DFT results

SnPt$_{2}$S$_{6}$ (tin platinum sulfide), free-standing 2D crystal / DFT (r2SCAN) / electron affinity (EA) 4.51 eV
ordered In$_{0.5}$Ga$_{0.5}$S, free-standing 2D crystal, lattice parameters set to InGaSe$_{2}$ values / DFT (PBEsol) (remark: doubtful) / electron affinity (EA) 4.99 eV
ZrMo$_{2}$O$_{8}$ (zirconium(IV) molybdate), free-standing 2D crystal / DFT (r2SCAN) / electron affinity (EA) 5.50 eV
ordered SnS$_{0.25}$Se$_{1.75}$, free-standing 2D crystal / DFT (PBEsol) (remark: doubtful) / electron affinity (EA) 5.39 eV
GaSe, sheet / hybrid DFT (HSE06) / electron affinity (EA) 3.29 eV
MoSSe, free-standing 2D crystal, in-plane ε$_{xx}$ = ε$_{yy}$ = +2% / PBE0@PBE / electron affinity (EA) 3.74 eV
CdSeMoO$_{6}$, free-standing 2D crystal / r2SCAN+rVV10 / electron affinity (EA) 5.13 eV
ZrHfS$_{2}$Se$_{2}$, free-standing 2D crystal, in-plane ε$_{xx}$ = ε$_{yy}$ = +2% / WC / electron affinity (EA) 5.41 eV
WTe2, sheet, -0.8% biaxial strain in its plane / LAK / electron affinity (EA) 3.49 eV
ZrNCl (zirconium chloronitride), free-standing 2D crystal, +0.75% in-plane uniaxial strain perpendicular to the shortest lattice vector / DFT (r2SCAN) / electron affinity (EA) 4.75 eV
AlB$_{3}$N$_{2}$P$_{2}$, free-standing 2D crystal, in-plane ε$_{xx}$ = ε$_{yy}$ = +3% / DFT (PBEsol) (remark: doubtful) / electron affinity (EA) 3.74 eV
SnO (stannous oxide), free-standing 2D crystal / DFT (PBEsol) / electron affinity (EA) 3.01 eV